Calculated properties

DFT (r2SCAN) predicts that dissolved V in WC [P-6m2] (rich limits set by the pure elements or spontaneous vacancies, ignoring other compounds) (remark: this method missed its lab check) has an equilibrium E_a for W-vacancy-assisted diffusion from the ground-state site, W-rich of 10.01 eV and a Q (V_W mechanism, equilibrium, C-rich, from the most stable site) of 9.55 eV.